Simulation summary

compound	space group	case	functional	scalar surface stress ½ Tr f (positive if tensile) [N/m]
NiNb4S8(0001) surface	P6_3/mmc, No. 194	a half-occupied layer of Ni termination above 4 S	r²SCAN	-0.3
CdZn4Se5(100) surface	I-4m2, No. 119	CdZn4Se5 termination above CdZn4Se5	r²SCAN	0.3
Sr2MnO3Cl(001) surface	P4/nmm, No. 129	Cl termination above Sr	r²SCAN	0.7
Sr2Ta2O7	Cmcm	(110) surface, ending in half a plane of O over Ta, 2 O, Ta, 2 O and Sr	r²SCAN	1.2
Nb2Zn3Al(01-12) surface	R-3m, No. 166	a half-occupied layer of Zn termination above Nb	r²SCAN	2.3
Cu2MgSiSe4(001) surface	I-42m, No. 121	a half-occupied layer of Cu termination above 2 Se	r²SCAN	0.0
UPt4Au	F-43m	(110) surface, ending in half a plane of Pt over UPt2Au	r²SCAN	1.8
C15 HfNi2(100) surface	Fd-3m, No. 227	a half-occupied layer of Hf termination above 2 Ni	r²SCAN	1.8
HoAu2(110) surface	I4/mmm, No. 139	HoAu2 termination above HoAu2	r²SCAN	1.7
monoclinic MoO2(010) surface	P2_1/c, No. 14	O termination above O and 2 Mo	r²SCAN	-0.1
CuNiS2	Cmc21	(010) surface, ending in S over Ni	r²SCAN	0.6
MnP-type MoAs(101) surface	Pnma, No. 62	As termination above As and Mo	r²SCAN	2.1
monoclinic GaAlO3(20-1) surface	C2/m, No. 12	a half-occupied layer of Al termination above 2 O	r²SCAN	-2.3
YAg2(001) surface	I4/mmm, No. 139	Ag termination above Y	r²SCAN	1.2
InNbO4	C2/m	(001) surface, ending in O over O and InO	r²SCAN	3.3
Ba3Bi2O6(100) surface	I4/mmm, No. 139	Ba3Bi2O6 termination above Ba3Bi2O6	r²SCAN	0.0
AlB2(10-11) surface	P6/mmm, No. 191	B termination above Al	r²SCAN	3.4
Sr2Co(BO3)2(001) surface	C2/m, No. 12	Sr termination above 2 O	r2SCAN+U	0.3
SrAl4	I4/mmm	(101) surface, ending in half a plane of Sr over Al	r²SCAN	0.6
MgZn3S4(001) surface	I-42m, No. 121	a half-occupied layer of Zn termination above 2 S	r²SCAN	-0.4
Sr2RhIrO6	C2/m	(310) surface, ending in Sr over O	r²SCAN	1.4
TiNbIr2(100) surface	P4/mmm, No. 123	a half-occupied layer of Ir termination above TiNb	r²SCAN	2.9
Cu3MnS4(101) surface	I-42m, No. 121	a half-occupied layer of Cu termination above S, Cu, S and Mn	r²SCAN	0.0
MoSbOF9(001) surface	P2_1/c, No. 14	a half-occupied layer of F termination above a half-occupied layer of F and O	r2SCAN+rVV10	0.0